{"compound": "PdPt3Ge4", "space_group": "No. 6", "method": "r2SCAN meta-GGA", "mean imaginary dielectric constant ε₂ due to interband transitions at wavelengths of 800 to 2500 nm": 29}
{"compound": "PdPt9Cu2", "space_group": "No. 123", "method": "r2SCAN meta-GGA", "mean imaginary dielectric constant ε₂ due to interband transitions at wavelengths of 800 to 2500 nm": 70}